Calculated properties

Task: estimate the DFT-r2SCAN result for the (110) surface of Ni3Sn4 [C2/m] (3.9 Å film) (remark: doubtful: it includes the strain energy of another functional's geometry).
Answer: surface formation energy 1.2 J m-2

Q: What does MACE-MPA-0 (machine-learned potential) give for the (10-11) facet of Co2Ni2Cu intermetallic [R-3m] (6.4 Å thick)?
A: The surface formation energy is 2.4 J m-2.

Task: estimate the DFT-PBE result for the (1 1 0) facet of MoNi4 intermetallic [I4/m] (8.1 Å thick).
Answer: surface formation energy 2.5 J m-2

Q: What does DFT-PBEsol give for Ga3PAs2(10-10) [P63mc] (6.8 Å thick)?
A: The surface formation energy is 0.6 J m-2.

Q: What does PET-OMAD-S (machine-learned potential) give for the (0 1 0) facet of hafnium platinum germanide HfPtGe2 [Pmn21] (11.5 Å thick)?
A: The surface formation energy is 1.3 J m-2.

Task: estimate the PET-OMat-S (machine-learned potential) result for the (0 1 0) facet of palladium nickel silicide PdNi3Si4 [P21/m] (5.1 Å thick).
Answer: surface formation energy 1.5 J m-2

Task: estimate the DFT-PBE result for polar orthorhombic ZrO2(1 0 0) (8.0 Å thick) (remark: doubtful: the cells may differ in a second way, such as a distortion that only some of them made, so their differences needn't come from the stated change).
Answer: surface formation energy 1.1 J m-2
Experimentally, ZrO2 (monoclinic, P21/c) has a mean surface energy of 3.4 J/m² (surface enthalpy, anhydrous surface, averaged over facets, calorimetry on nanoparticles).

Q: What does PBE+D3(BJ) give for Cd2P3I(0 0 1) [C2/c] (14.7 Å thick) (remark: doubtful: it includes the strain energy of another functional's geometry)?
A: The surface formation energy is 0.9 J m-2.